Simulation summary

formula & space group & theory & result \\
\hline
monoclinic LiTeO$_3$F & C2/m, no. 12 & r2SCAN+D4 & enthalpy of formation -1.4 eV per atom \\
orthorhombic InAu$_4$Y & Cmmm, no. 65 & r2SCAN & length of lattice vector a 5.120 Å; unit-cell parameter b 9.098 Å; cell length c 5.092 Å; mass density 13.88 g/cm^3; average nearest-neighbor distance 2.949 Å \\